[DFT-HSE06] MgHg2Te3 (Cc), Br substituting for Te (site 1 of 3), 1 in 18: calculated largest energy gap near the Fermi level = 0.981 eV, calculated ε(lowest unoccupied) − ε(highest occupied) = 0.000 eV
[DFT-r2SCAN] Zr4Zn2ON (Amm2): theoretical density = 7.039 g/cm³, average nearest-neighbor distance = 2.328 Å, lattice parameter a = 4.390 Å, lattice parameter b = 3.275 Å, c lattice constant = 17.25 Å, O–neighbour distance averaged over the 6 closest atoms = 2.295 Å
[DFT-r2SCAN] BiSbWO6 (Cm): direction-averaged hole mass mh (harmonic mean) = 3.617 mₑ
[DFT-r2SCAN] Pd12Sn3Bi (P4/mmm), Sn_Pd^{0} defect (site 4 of 5), 32-atom cell, from the pure elements: defect formation enthalpy ΔHf = 1.28 eV
[DFT-PBEsol] RuIr2Co2 (P-3m1): lattice parameter a = 2.647 Å, c lattice constant = 10.43 Å, theoretical density = 15.82 g/cm³, average nearest-neighbor distance = 2.528 Å, minimum atomic pair distance r_min = 2.405 Å
[DFT (LDA)] perovskite calcium titanium trioxide (Pnma), (001) facet, 8.0 Å film: EA = 4.31 eV
[DFT-PBEsol] Hf3TiSe8, neutral Se vacancy (site 4 of 4) in a sheet, 36-atom cell: vacuum work function = 4.97 eV
[DFT-PBEsol] K3OBr (P4/mbm), (100) facet, 18.2 Å film: EA = 0.92 eV
[SevenNet-l3i5 (machine-learned potential)] L12 VIr3, Pt_Ir defect, 1 in 24: substitution energy E_sub = 0.02 eV
[DFT-r2SCAN] Zr5Ga3 (I4/mcm): electronic DOS in a window of about ±0.4 eV centered on the Fermi energy = 0.973 states/eV per atom
[DFT-PBEsol] HfMoFe4 (F-43m), neutral Mo-on-Hf antisite, 24-atom cell: electronic DOS in a window of about ±0.4 eV centered on the Fermi energy = 1.328 states/eV per atom, electron spin polarization in an energy window around EF = -2.74 %, net spin magnetic moment per cell = 17.42 Bohr magnetons, largest local spin magnetic moment μ_spin = 1.569 Bohr magnetons
[DFT-PBEsol] Pd4AgAu2 (C2/c): calculated bandgap = 0.00 eV